Computed values

beta-Si3N4 (P63/m), vacancy of N next to interstitial H, on the N site with 3 Si neighbours at a mean 1.73 Å, net spin 0 μB at charge +2 and 1 μB at charge +1
functional: HSE
remark: one charge is never the lowest (negative U); such values missed their lab check
E<sub>rel</sub> (q = +2, from the q = +1 geometry): 1.56 eV
Huang–Rhys S of the final charge state +2 after a vertical transition at the geometry of charge state +1: 45
effective phonon energy ħΩ in charge state +2, along the +2/+1 configuration coordinate: 31 meV
E<sub>rel</sub> (q = +1, from the q = +2 geometry): 1.18 eV
Huang–Rhys S of the final charge state +1 after a vertical transition at the geometry of charge state +2: 28
effective phonon energy ħΩ in charge state +1, along the +2/+1 configuration coordinate: 36 meV

[Pb(C<sub>2</sub>H<sub>7</sub>NO)(OH)]⁺ in aqueous solution, distorted trigonal pyramidal, singlet, ligand bound by 1 alcohol OH and 1 amine N, protonated at coordinated alcohol O; ligand, in any protonation state: ethanolamine
functional: B3LYP-D4/C-PCM with no outer waters
O–H bond length of the H with the most positive partial charge: 0.971 Å
zero-point energy (ZPE): 294.8 kJ/mol
CN(Pb): 3

amorphous Ta2O5 between TiN(001) electrodes with 5.2 more O per nm², Ta atom (bonded to 6 O at 1.87 to 2.18 Å; bonded to the added O; 3.2 Å into the amorphous Ta2O5 from the electrode's outer plane) at interstitial O (1.8 Å into the amorphous Ta2O5 from the electrode's outer plane) in a stack
functional: PBEsol ΔSCF on r2SCAN geometries
remark: atoms' shifts narrowly missed their lab check; one small model of the interface; includes a wider rearrangement of the stack; a final state screened by an electron from the metal, up to 1 eV under the poorly screened one; the shift's zero is unsure by a few tenths of an eV
Ta 4f XPS peak shift toward higher binding energy relative to the mean line of defect-free a-Ta<sub>2</sub>O<sub>5</sub> at 3–5.5 Å from the metal: -0.18 eV
frozen-orbital (initial-state) contribution to the Ta 4f BE shift relative to the mean line of defect-free amorphous Ta<sub>2</sub>O<sub>5</sub> at 3–5.5 Å from the metal: 0.09 eV
Ta 4f ΔBE, final-state part (ref. mean line 3–5.5 Å from the metal in defect-free a-Ta<sub>2</sub>O<sub>5</sub>): -0.27 eV

silicon (111) surface, initially bare with a (2×2) adatom and rest-atom structure, with 11.7 × 10¹⁴ Cl atoms/cm² adsorbed, removal of one surface atom as SiCl3(g), simulation cell with a 1.53 nm² cross-section parallel to the surface
functional: r2SCAN+rVV10
remark: not checked against measurements; a rebuilt layer, which a real surface needn't reach; an upper bound
E<sub>rem</sub>, lowest value among the sites found, any ligands sourced from the surface: 1.86 eV